Within PET-MAD-S 1.6 (machine-learned potential), the cadmium lead selenide Cd3PbSe4 in Pm-3m is found to have a longitudinal speed of sound in a polycrystal of 3.683 km/s, a transverse speed of sound in a polycrystal of 2.025 km/s and an elastic Debye temperature of 230.8 K.